Calculated properties

homogeneous gas-phase protolytic reaction between W(CH3O)Cl5 and CH3OH producing W(CH3O)2Cl4 and HCl by transition-state theory with Eckart tunneling on ωB97M-V//ωB97X-D3(BJ) (ωB97X-V for some structures) (remark: this method missed its lab check on rates; part of the path wasn't followed, so the barrier may be higher) → base-10 logarithm of the high-pressure-limit probability of reaction per collision at 100 °C -14.2, base-10 logarithm of the high-pressure-limit probability of reaction per collision at 200 °C -12.5, base-10 logarithm of the high-pressure-limit probability of reaction per collision at 300 °C -11.3, base-10 logarithm of the high-pressure-limit probability of reaction per collision at 400 °C -10.5
HfS2 (P-3m1) with Nb replacing 2.08% of the Hf atoms, i.e. 3.1×10²⁰ Nb atoms per cm³, bulk layered crystal, periodic array of neutral dopants, at the undoped r2SCAN+rVV10 lattice, site symmetry 2/m, no spin-orbit coupling by LAK on r2SCAN+rVV10 geometries (remark: not checked against measurements; another form is close in energy, and other methods may prefer it) → computed mean position of the second-lowest majority-spin-channel impurity band within the gap with respect to the valence-band top 1.42 eV, computed E_min − E_VBM of the second-lowest majority-spin impurity band in the gap 1.29 eV, computed E_top − E_VBM of the second-lowest majority-spin impurity band in the gap 1.52 eV, filled fraction of the second-lowest in-gap impurity band (majority spin) 0.0 %, fraction on the niobium atom of the second-lowest majority-spin impurity band in the gap 57 %, fraction of the second-lowest majority-spin in-gap impurity band localized on the neighbors of Nb 14 %
cubic aluminum phosphide, Re_Al center by DD-RSH-CAM → nearest-neighbour Re–P distance, charge state +2 2.31 angstrom, Re off-site displacement, q = +2 0.06 angstrom, nearest-neighbour Re–P distance, charge state +1 2.30 angstrom, Re off-site displacement, q = +1 0.04 angstrom, nearest-neighbour Re–P distance, charge state 0 2.31 angstrom, Re off-site displacement, q = 0 0.01 angstrom
regular near-interface Ge–Ge bond in GeO2/Ge(001) model 2, 0.0 Å into the Ge from interface 1, total charge 0, reaction: Ge-Ge + HF → Ge-F + H-Ge by r2SCAN meta-GGA (remark: one path at one site in one model; may include a change elsewhere in the stack; not checked against measurements) → forward energy barrier 1.83 eV
a-InGaZnO (In:Ga:Zn = 2:1:3), O atom (of a hydroxyl; neighbours Zn at 2.00 Å (which has 4 O), In at 2.14 Å (5 O), In at 2.15 Å (5 O); H at 0.980 Å; 0.98 Å from the defect) at an O vacancy with two H 3.6 and 3.9 Å away (charge +2; as one H on metal and a hydroxyl; the missing O was bonded to 1 In and 3 Zn; the metals nearest to the vacant site are Zn at 1.7 Å, Zn at 2.2 Å, Zn at 2.2 Å, In at 2.5 Å and Zn at 3.0 Å) by HSE06 ΔSCF on r2SCAN geometries (remark: a learned potential made the glass; without the cell's charged background, about 0.2 eV higher per unit of positive charge) → O 1s core-level binding energy shift relative to the O average in the defect-free film 2.03 eV
a-InGaZnO4 model prepared by cooling at 270 K/ps, O atom (of a hydroxyl; neighbours Zn at 2.06 Å (which has 4 O), In at 2.11 Å (5 O), Zn at 2.26 Å (5 O); H at 0.978 Å; 0.98 Å from the defect) at interstitial H (charge +1; as a hydroxyl; nearest metals Zn at 2.2 Å, Ga at 2.4 Å, Zn at 2.6 Å, Zn at 2.7 Å and In at 2.7 Å), spectrum broadened by 1 eV, photon energies calibrated using the experimental ZnO peak by r2SCAN with half a core hole (remark: not checked against measurements; a learned potential made the glass) → O K-edge absorption cross section at the 1st of 3 peaks 0.84 Mb, σ_peak (O K-edge, 2nd of 3 peaks) 1.20 Mb, absolute height of the 3rd of 3 oxygen K-edge absorption peaks 1.00 Mb
titanium disilicide (Fddd), vacancy-assisted Sb migration, occupying the Si lattice site, associated with a missing Si atom, lattice constants in the order c > b > a by optB86b-vdW on r2SCAN geometries (remark: not checked against measurements) → solute–vacancy binding enthalpy at 0 K (positive when the pair is bound) 0.50 eV
GaP (F-43m) with a substitutional tin concentration of 1.5×10²¹ cm⁻³ (6.25% of the gallium sublattice), periodic dopants in charge state q = 0, undoped lattice parameters from r2SCAN, w/o SOC by r2SCAN meta-GGA (remark: not checked against measurements; the sampled k-points may miss some valleys) → Fermi level position with respect to the conduction band edge (E_F − E_c) 0.294 eV
rhodium silicide (Pnma), Ta_i center by RPBE on r2SCAN geometries (remark: not checked against measurements; it pushes an atom of Rh off its site) → dissolution energy of Ta, referenced to bulk Ta 3.52 eV
MoF6* → MoF5* + F* on Mo(321) precovered with 10.8 O/nm², in-plane cell area 1.11 nm² by optB88-vdW//rev-vdW-DF2 (remark: the same calculation in rev-vdW-DF2 missed its lab check on clean surfaces' barriers; the layer rearranges into a higher form than its reference, and a lower one may exist; further bonds break past the saddle) → transition-state energy referenced to the vapour-phase reactant -1.64 eV
splitting of C2H5* into CH3* + CH2* on the mixed aluminum/ruthenium-terminated RuAl(110) surface by harmonic transition-state theory on rev-vdW-DF2 (remark: this method missed its lab check on barriers) → log10(k_f/s⁻¹) at 200 °C 2.1, log10(k_f/s⁻¹) at 300 °C 4.2, log10(k_f/s⁻¹) at 400 °C 5.6, base-10 logarithm of the per-site reverse rate constant in s⁻¹ at 300 °C and unit coverages 3.7
Ir(CH2CHCH2)(CO)3* dissociation into Ir(CO)3* and CH2CHCH2* on Ir(111) with 5.6 preadsorbed NH per nm², in-plane cell area 1.61 nm² by rev-vdW-DF2 (remark: this method missed its lab check on clean surfaces' barriers; the layer has a lower arrangement that the search missed; the barrier may be far too high, as the path may not begin at the reactant's lowest pose; the layer rearranges into a higher form than its reference, and a lower one may exist; the search may have missed a lower arrangement of the layer; the barrier may be far too high, as the top wasn't joined to the reactant; no saddle, as the path falls straight to the products) → highest energy on the proposed pathway, relative to the vapour-phase reactant -1.87 eV
beta-Si3N4 (0001) (clean surface), C atom (bonded to 2 C and F) of intact adsorbed hexafluorobutadiene, surface coverage 0.67 nm⁻² by PBEsol ΔSCF on r2SCAN+rVV10 geometries (remark: its lab check passed, but had no case like this; the surface is metastable, as it has a lower form; at best metastable, as a reacted form is lower; less sure, as electrons probably drifted into a level that the hole pulls down) → E_B(C 1s) (adsorbate-free surface E_vac = 0, calibrated to one experimental line) 293.44 eV
interstitial-type H defect near the interface of an orthorhombic Hf0.5Zr0.5O2(100) layer on non-crystalline Al2O3, site in a-Al2O3 at 3.6 Å from interface no. 1, bound to 1 O in the +1 state and to 2 Al in the -1 state by TASK (remark: one site in one model; a metastable level in HSE06; the same calculation in HSE06 missed its lab check) → CTL (0/-1) relative to the o-Hf0.5Zr0.5O2 VBM 1.61 eV
molybdenum mononitride (Pnma), vacancy-assisted Pd migration, on the Mo site, paired with a V_Mo, axes b < c < a by optB86b-vdW on r2SCAN geometries (remark: the same calculation in r2SCAN missed its lab check; the perfect host can distort, which makes this less sure; a structure wasn't relaxed in its final electronic state) → E_a for diffusion at constant c_v 2.54 eV
thermal ALD of Pt on Pt(111) from MeCpPtMe3, then HCOOH, doses: 10 Pa for 2 s then 100 Pa for 10 s, with 5 s purges by a mean-field microkinetic model on r2SCAN+rVV10//rev-vdW-DF2 (worse than guessing on published processes) (remark: this model missed its lab check; the model has no sink for the precursor's carbon, so any that stays limits growth; no growth of Pt, with solid C favoured; that may be false, as this functional puts deposition too far uphill) → net Pt GPC at 100 °C 0.00 atoms/nm², net Pt GPC at 200 °C 0.00 atoms/nm², net Pt GPC at 300 °C 0.00 atoms/nm², net Pt GPC at 400 °C 0.00 atoms/nm²
OH-covered monoclinic HfO2(-111) (2.3 terminal OH nm⁻², 2.3 bridging OH nm⁻²), band of the antisymmetric Mo-O stretch of O bonded to Hf and Mo (2 modes per cell) at the reacting site before the step O-H* + O-MoO2Cl* → (O)2MoO2* + HCl (earlier: MoO2Cl2 binds at O-H and loses Cl as HCl), in-plane cell area of 1.3 nm² by DFT (PBEsol) (remark: other bonds also changed, which the equation doesn't show) → mean bond length ⟨r⟩ of the stretching bonds 1.777 angstrom
Si3H8(ads) → SiH3SiH2(ads) + SiH3(ads) on the Si-terminated (10-12) surface of NbSi2 at a N(CH3)2 precoverage of 3.9 nm⁻², in-plane cell area 1.53 nm² by optB88-vdW//rev-vdW-DF2 (remark: the same calculation in rev-vdW-DF2 missed its lab check on clean surfaces' barriers; the surface itself rearranges; the layer rearranges into a higher form than its reference, and a lower one may exist; any barrier to entering the layer is left out; only an estimate, as no saddle converged) → transition-state energy referenced to the vapour-phase reactant 0.63 eV
cleavage of the Si–C bond in SiF3-CH2CH2SiH3 (model cluster for SiC or SiCO) by aqueous F⁻, 3 additional explicit water molecules, 1 M etchant, associative mechanism by ωB97M-V/SMD//B3LYP-D4 (remark: this method missed its lab check; the change with temperature is unreliable) → Gibbs energy of activation at 80 °C taken as the largest increase from the reactants or any preceding minimum on or off the reaction path 131.9 kJ/mol, lg(k/s⁻¹) per bond from Eyring theory at 80 °C and c(etchant) = 1 mol/L -6.6
zirconium carbide (Fm-3m), vacancy-assisted Sn migration, substitutional on the C site, paired with a C vacancy, chemical potentials limited by the elemental phases or spontaneous vacancy formation, competing compounds neglected by optB86b-vdW on r2SCAN geometries (remark: the same calculation in r2SCAN missed its lab check; diffusion in real samples may be far faster) → Zr-rich activation energy for diffusion via equilibrium vacancies 2.99 eV, C-rich activation energy for diffusion via equilibrium vacancies 4.18 eV
4H-silicon carbide (P6_3mc), defect pair of P at the C position and vanadium at the Si position, 4H polytype, charge +1, spin 1/2, on the quasi-cubic site of C and the quasi-cubic site of Si, about Cs symmetry, nucleus: P with 3 Si at 2.17 Å and 1 V at 2.31 Å, part of the defect, 2.31 Å from the atom with the most spin by DD-PBE0 on HSE06 geometries (remark: the isotropic part lacks core polarization) → isotropic component of the phosphorus-31 hyperfine tensor -72.2 MHz, b(³¹P) (A∥ = a + 2b) -2.36 MHz
zinc-blende ZnSe (F-43m), C on Se's site, charge -2 by DFT (PBEsol) → carbon–zinc distance for the 4 closest zinc neighbors 1.94 angstrom, force constant k of the C–Zn stretch (4 nearest Zn atoms) 9.7 eV/Å²
surface decomposition of SiClI* to SiCl* + I* on the Si termination of Mo5Si3(110) by r2SCAN+rVV10//rev-vdW-DF2 (remark: the same calculation in rev-vdW-DF2 missed its lab check) → intrinsic activation energy of the surface step, from the adsorbed reactant 0.32 eV
amorphous Zn2SiO4, reaction Si-O + H2 → Si-H + H-O of one molecule with one Si-O bond, lowest found in a search over such bonds by rev-vdW-DF2 on r2SCAN+rVV10 geometries (remark: the same calculation in r2SCAN+rVV10 missed its lab check on reaction energies; a learned potential made the glass; the search is unsure in glasses with a metal; reducing the cations instead may be far more favourable) → overall reaction energy from the free gas molecule and guest-free glass to the product (negative if downhill) 0.28 eV
interstitial H near the interface of Si3N4 on GaN(1-100), 0.8 Å into the amorphous Si3N4 from interface 2, bonded to 1 N at charge +1, bonded to 1 Ga + 1 Si at charge -1 by HISS (remark: one site in one model; the same calculation in HSE06 missed its lab check) → energy of the +1/-1 transition level relative to the valence-band edge of GaN 3.86 eV
the aqueous cleavage of the Sc-N bond of Sc(OH)F(H2O)-NHSc(OH)2(H2O) (a cluster model of ScN) by acid hydrolysis with H3O⁺, 3 further explicit waters, etchant at 1 mol/L, hydrolysis by ωB97M-V/SMD//B3LYP-D4 (remark: this method missed its lab check; the metal has fewer neighbors than in many solids, so may react far more easily than its film; the metal may hold too few waters; ωB97M-V's barriers on metals are below measured ones; forms with a further bridge, which can be much lower, were left out) → contribution of the gas-phase electronic energy to Δ‡G at T = 25 °C 60.3 kJ/mol, implicit solvation contribution to the free energy barrier at 25 °C -3.4 kJ/mol, zero-point vibrational energy (ZPVE) contribution to the Gibbs energy of activation at 25 °C -1.9 kJ/mol, ΔH‡_thermal (25 °C, excl. ZPE) -3.1 kJ/mol, contribution of the entropy of activation to ΔG‡ at 25 °C (−TΔS‡) 5.7 kJ/mol
ordered Mg0.5Zn0.5Se (P-4m2), Bi_Mg center, atomically ordered alloy by r2SCAN+rVV10 (remark: this charge state isn't settled) → Bader charge on Bi for defect charge state q = +2 1.11 e
Hf0.5Zr0.5O2 in the tetragonal P42/nmc structure with Ba replacing 3.12% of the cations, charge-balanced by vacancies on 1.56% of the O sites, Zr16Hf15BaO63 SQS supercell, one configuration, matched to the polar phase's (111) plane at -2% biaxial strain, own lowest-energy orientation by HSE06 on r2SCAN+rVV10 geometries (remark: the same calculation in r2SCAN+rVV10 missed its lab check; the tetragonal cell is distorted, and is tetragonal only on average) → ΔE vs. polar Pca21 film 3.5 meV per formula unit
rock salt Zn0.67Mg0.33O with S on 4.17% of the anion sites, zero pressure, one Zn32Mg16O46S2 SQS by r2SCAN meta-GGA (remark: not checked against measurements) → lattice constant a 4.288 angstrom
a-AlOF, ligand transfer F* + AlCl2(CH3) → Cl* + AlFCl(CH3), which hands Cl to a top Al atom (originally bonded to 4 F and 2 O), surface area of 1.39 nm² per cell by RPBE//r2SCAN+rVV10 (remark: r2SCAN+rVV10 missed its lab check on barriers; a lower path may exist; a more strongly bound state lies off this path; one site of one small amorphous model; the barrier may be largely the molecule's release from another site; the starting site has a lower form) → maximum energy climb along the path through desorption, from any state to a later one 1.93 eV
pristine anatase TiO2(101), O atom (bonded to C, and to Ti of the surface) of intact adsorbed CF3COOH, surface coverage 0.86 nm⁻² by r2SCAN on r2SCAN+rVV10 geometries → O Bader charge (ground state) -1.23 e, final-state partial charge on O from Bader analysis, including the charge of the core hole -0.71 e, ΔN_Bader of the adsorbate (core-hole state minus ground state, overestimates charge transfer) 0.17
amorphous In-Zn oxide (In:Zn = 1:3), O atom (bonded to 1 In and 3 Zn; 3.47 Å from the defect) at an O vacancy (charge 0; the missing O was bonded to 4 Zn; nearest metals Zn at 1.6 Å, Zn at 1.8 Å, Zn at 1.9 Å, Zn at 2.1 Å and Zn at 3.5 Å) by HSE06 on r2SCAN geometries (remark: such values missed their lab check; a learned potential made the glass) → NQCC C_Q for ¹⁷O -1.75 MHz